DFT results

According to rev-vdW-DF2, an ordered monolayer of the carboxylic acid C7H6O2 (R-COOH → RCOO* + H*, R = phenyl, H* on a surface anion) on clean hexagonal La2O3(0001) (4.99 molecules per nm², 2 per cell) (remark: not checked against measurements; includes a rearrangement of the surface) has a reaction energy per molecule (from the uncoated surface and the gas, negative if favourable) of -2.19 eV and a reaction energy per area (from the uncoated surface and the gas, negative if favourable) of -10.9 eV/nm².
At the BEEF-vdW on rev-vdW-DF2 geometries level, an ordered monolayer of the aminosilane C10H17NSi (O-H* + R-SiMe2(NMe2) → O-SiMe2R* + HNMe2, R = phenyl) on hydroxylated alpha-phase Al2O3 (1-102) carrying terminal OH at 4.1 nm⁻² and bridging OH at 4.1 nm⁻² (2.74 molecules per nm², 2 per cell) (remark: not checked against measurements) shows a reaction energy per molecule (from the uncoated surface and the gas, negative if favourable) of -0.83 eV.
At the r2SCAN+rVV10 on rev-vdW-DF2 geometries level, an ordered monolayer of the phosphonic acid C8H19O3P (R-PO(OH)2 → RPO3H* + ½ H2, R = octyl) on (0001) face of bare rhenium (3.81 molecules per nm², 1 per cell) (remark: not checked against measurements) shows a reaction energy per molecule (from the uncoated surface and the gas, negative if favourable) of -3.09 eV and a work function of the uncoated surface of 5.18 eV.
At the r2SCAN+rVV10 on rev-vdW-DF2 geometries level, an ordered monolayer of the carboxylic acid C5H10O2 (R-COOH → RCOO* + ½ H2, R = butyl) on unmodified ZrN (100) surface (4.77 molecules per nm², 1 per cell) (remark: not checked against measurements) shows a reaction energy per molecule (from the uncoated surface and the gas, negative if favourable) of -3.45 eV and a work function of the uncoated surface of 2.28 eV.
At the optB88-vdW on rev-vdW-DF2 geometries level, an ordered monolayer of the carboxylic acid C13H26O2 (R-COOH → RCOO* + ½ H2, R = dodecyl) on bare (0001) surface of θ-TaN ending in an Ta layer (4.48 molecules per nm², 1 per cell) (remark: not checked against measurements; the uncoated surface has a lower, rebuilt form; a carboxylate has bent over, and binds through its carbon too) shows a reaction energy per molecule (from the uncoated surface and the gas, negative if favourable) of -4.51 eV.
According to optB88-vdW on rev-vdW-DF2 geometries, an ordered monolayer of the aminosilane C10H16F9NSi (O-H* + R-SiMe2(NMe2) → O-SiMe2R* + HNMe2, R = 1H,1H,2H,2H-perfluorohexyl) on 4H-SiC(0001):OH, with a 1:1 ratio of OH to top-layer Si atoms (2.44 molecules per nm², 1 per cell) (remark: not checked against measurements; on the hexagonally stacked one of this polytype's two terraces) has a reaction energy per molecule (from the uncoated surface and the gas, negative if favourable) of -0.87 eV.
At the r2SCAN+rVV10 on rev-vdW-DF2 geometries level, an ordered monolayer of the carboxylic acid C13H10O2 (R-COOH → RCOO* + ½ H2, R = biphenyl-4-yl) on (111) face of bare silver (3.47 molecules per nm², 1 per cell) (remark: not checked against measurements) shows a reaction energy per molecule (from the uncoated surface and the gas, negative if favourable) of -1.12 eV and a work function of the uncoated surface of 4.51 eV.
According to optB88-vdW on rev-vdW-DF2 geometries, an ordered monolayer of the thiol C12H10S (R-SH → RS* + H*, R = biphenyl-4-yl, H* on a surface anion) on bare GaN(10-10) (3.04 molecules per nm², 1 per cell) (remark: not checked against measurements) has a reaction energy per molecule (from the uncoated surface and the gas, negative if favourable) of -3.73 eV.
According to r2SCAN+rVV10 on rev-vdW-DF2 geometries, an ordered monolayer of the phosphonic acid C6H2F5O3P (R-PO(OH)2 → RPO3H* + ½ H2, R = pentafluorophenyl) on bare Au(111) (3.92 molecules per nm², 2 per cell) (remark: not checked against measurements; without the herringbone reconstruction) has a reaction energy per molecule (from the uncoated surface and the gas, negative if favourable) of -1.04 eV and a work function of the uncoated surface of 5.30 eV.
At the rev-vdW-DF2 level, an ordered monolayer of the thiol C6HF5S (R-SH → RS* + H*, R = pentafluorophenyl, H* on a surface anion) on bare anatase TiO2(101) (2.07 molecules per nm², 2 per cell) (remark: not checked against measurements) shows a reaction energy per molecule (from the uncoated surface and the gas, negative if favourable) of -1.00 eV and a reaction energy per area (from the uncoated surface and the gas, negative if favourable) of -2.1 eV/nm².
According to optB88-vdW on rev-vdW-DF2 geometries, an ordered monolayer of the phosphonic acid C4H11O3P (R-PO(OH)2 → RPO3H* + ½ H2, R = butyl) on bare WC(0001), ending in W (3.42 molecules per nm², 1 per cell) (remark: not checked against measurements) has a reaction energy per molecule (from the uncoated surface and the gas, negative if favourable) of -3.06 eV.
At the optB88-vdW on rev-vdW-DF2 geometries level, an ordered monolayer of the thiol C18H38S (R-SH → RS* + ½ H2, R = octadecyl) on (0001) face of bare ruthenium (5.29 molecules per nm², 1 per cell) (remark: not checked against measurements) shows a reaction energy per molecule (from the uncoated surface and the gas, negative if favourable) of -4.01 eV.
At the r2SCAN+rVV10 on rev-vdW-DF2 geometries level, an ordered monolayer of the silanetriol C8H20O3Si (O-H* + R-Si(OH)3 → O-Si(OH)2R* + H2O, R = octyl) on Si(111), with one OH on each top Si atom (3.91 molecules per nm², 2 per cell) (remark: not checked against measurements; the silanes aren't cross-linked) shows a reaction energy per molecule (from the uncoated surface and the gas, negative if favourable) of -1.43 eV.
According to r2SCAN+rVV10 on rev-vdW-DF2 geometries, an ordered monolayer of the alkyne C12H5F17 (R-C≡CH → RCC* + ½ H2, R = 1H,1H,2H,2H-perfluorodecyl) on (111) face of bare aluminum (3.63 molecules per nm², 1 per cell) (remark: not checked against measurements; a thicker slab binds a little more weakly) has a reaction energy per molecule (from the uncoated surface and the gas, negative if favourable) of -1.21 eV.
At the BEEF-vdW on rev-vdW-DF2 geometries level, an ordered monolayer of the amine C12H27N (R-NH2 → RNH2*, R = dodecyl) on bare tetragonal SrTiO3(001), SrO-ended (4.95 molecules per nm², 3 per cell) (remark: not checked against measurements) shows a reaction energy per molecule (from the uncoated surface and the gas, negative if favourable) of -1.29 eV.
At the rev-vdW-DF2 level, an ordered monolayer of the thiol C11H22S (R-SH → RS* + ½ H2, R = undec-10-enyl) on bare Rh(111) (4.02 molecules per nm², 1 per cell) (remark: not checked against measurements) shows a reaction energy per molecule (from the uncoated surface and the gas, negative if favourable) of -2.83 eV, a reaction energy per area (from the uncoated surface and the gas, negative if favourable) of -11.4 eV/nm² and a work function of the uncoated surface of 5.47 eV.